When the reaction Cu(hfac)(vtms)* → Cu(vtms)* + hfac* on Al-terminated θ-CuAl2(001) (hfac: hexafluoroacetylacetonate, vtms: vinyltrimethylsilane, SiC5H12) is calculated with rev-vdW-DF2 (remark: the barrier may be too low, as DFT didn't follow the whole path; it probably has a faster way to split), the dTS(Cu-O), breaking bond is 2.53 Å, the imaginary frequency of the transition state (magnitude, rigid slab) is 41 cm⁻¹, the net Bader charge of the adsorbate at the transition state is -2.74 e and the zero-point energy correction to the forward activation energy is -0.02 eV.